Computed values

ωB97M-V//ωB97X-D3(BJ) gives dissociative electron attachment to gas-phase SeF₄ yielding SeF₃⁻ + F (remark: not checked against measurements) a 0 K thermochemical threshold energy of 0.67 eV.